{"compound": "LaCo2Si", "space_group": "P63/mmc", "method": "r²SCAN", "NN Co–Si separation [Å]": 2.36, "NN La–Co separation [Å]": 2.79}
{"compound": "Rh2Zn5", "space_group": "R-3m", "method": "r²SCAN", "formation energy from the elements [eV per atom]": -0.4}
{"compound": "C22H24CuN6O10", "space_group": "P-1", "method": "r2SCAN+rVV10", "EFG Vzz (Cu) [×10²¹ V/m²]": -11.3, "EFG asymmetry (Cu)": 0.37, "abs(CQ) for Cu [MHz]": 59.9, "highest-frequency Cu NQR line [MHz]": 30.6}
{"compound": "Ba2SbAt", "space_group": "R-3m", "method": "r2SCAN+rVV10 shifted to the HSE06 gap", "real part of the refractive index at 589 nm with the electric field perpendicular to c": 3.02, "refractive index for 589 nm light polarised parallel to the c-axis": 2.93}
{"compound": "Mg2EuLi2Ge2", "space_group": "R-3m", "method": "r²SCAN", "Eu local moment [μB]": 6.89, "Ge local moment [μB]": -0.05}
{"compound": "CrAl3O6", "space_group": "Pc", "method": "r2SCAN+U", "elastic constant C46 [GPa]": -2.2}
{"compound": "Y7Rh2S2", "space_group": "Imm2", "method": "r²SCAN", "plasma energy [eV]": 1.47, "Fermi velocity vF (rms) [×10⁵ m/s]": 1.90, "bulk resistivity × electron mean free path [×10⁻¹⁶ Ω m²]": 48.1, "smallest principal plasma frequency [eV]": 0.85, "maximum plasma energy ħω_p [eV]": 2.07, "ρλ along the most favorable axis [×10⁻¹⁶ Ω m²]": 26.7}
{"compound": "Sc4AuZnC2", "space_group": "P-6m2", "method": "r²SCAN", "real permittivity ε′ at 633 nm": 8.3, "ε2 at 633 nm": 17}
{"compound": "YHfGa3", "space_group": "Cmcm", "method": "r²SCAN", "DOS at EF with SOC [per eV per atom]": 0.37}
{"compound": "Ir5Ca2B4", "space_group": "Fmmm", "method": "r²SCAN", "absorption cross section per particle volume (C_abs/V) for a small sphere immersed in water, 400 to 700 nm [μm²/μm³]": 15, "absorption cross section per particle volume (C_abs/V) for a small sphere immersed in water, 700 to 1350 nm [μm²/μm³]": 4.7}
{"compound": "ordered RhSb0.5As0.5", "space_group": "Pmn2_1", "method": "r²SCAN", "absorption cross section per particle volume (C_abs/V) for a small sphere immersed in water, 400 to 700 nm [μm²/μm³]": 13, "absorption cross section per particle volume (C_abs/V) for a small sphere immersed in water, 700 to 1350 nm [μm²/μm³]": 4.8}
{"compound": "BeCl2·4H2O", "space_group": "P2_1/c", "method": "r2SCAN+rVV10", "mean Be Bader volume [Å^3]": 1.4, "mean O Bader volume [Å^3]": 18.0, "mean H Bader volume [Å^3]": 1.9, "mean Cl Bader volume [Å^3]": 34.9}
{"compound": "Al2BaTe2Se2", "space_group": "Cccm", "method": "r2SCAN+rVV10 shifted to the HSE06 gap", "refractive index along the a axis at 589 nm": 2.59, "refractive index for 589 nm light polarised parallel to the b-axis": 2.53, "refractive index for 589 nm light polarised parallel to the c-axis": 2.37}
{"compound": "CuY2S4", "space_group": "P2_1/c", "method": "r2SCAN+SOC", "spin-orbit-induced spin splitting in the valence band [meV]": 0.00, "spin-splitting parameter α of the valence band [eV Å]": 0.00, "conduction band spin-splitting energy [meV]": 0.00, "k-linear conduction-band spin-splitting coefficient [eV Å]": 0.00}
{"compound": "MnCaOSe", "space_group": "Pnma", "method": "r²SCAN", "average partial charge on calcium by Bader partitioning [e]": 1.54, "average partial charge on manganese by Bader partitioning [e]": 1.25, "average partial charge on oxygen by Bader partitioning [e]": -1.43, "average partial charge on selenium by Bader partitioning [e]": -1.36}
{"compound": "Np3MnK4S8", "space_group": "R-3m", "method": "r2SCAN+rVV10", "size of the spin moment per manganese atom with spin-orbit interaction included [μB]": 4.48, "size of the spin moment per neptunium atom with spin-orbit interaction included [μB]": 3.26, "total spin mag. moment incl. SO coupling [μB per formula unit]": 5.61}